Task: estimate the HSE06 result for a neutral vanadium vacancy defect (Va_{V}) in VAu (P4/nmm) (simulation box of 32 atoms).
Answer: DOS within ~0.4 eV of EF 0.615 states/eV per atom